DFT results

Within r2SCAN, triclinic Ba₆V₁₂O₃₅(O₂) in P1, No. 1 is found to have a computed band gap of 2.92 eV.